Computed values

HSE06 hybrid DFT predicts that Si<sub>Hf</sub>–Ti<sub>Hf</sub> in hafnon (HfSiO<sub>4</sub>) (charge +1, spin 1/2, about C1 symmetry, nucleus: O with 2 Si at 1.65 to 1.72 Å, 2.68 Å from the atom with the most spin) has a PAW-sphere p spin population of the atom of 0.036 electrons.